| Compound | Space group | System | Method | Result |
|---|---|---|---|---|
| monoclinic ordered Ge0.5Si0.5O2(001) slab | P2_1/c | 7.1 Å film | r2SCAN | VBM depth below vacuum 7.6 eV |
| GeSiC2 | P-4m2 | neutral C vacancy, 32-atom cell | PBE | mean outward relaxation of the nearest neighbours around the defect -0.039 angstrom; maximum change in position of a host atom 0.130 angstrom |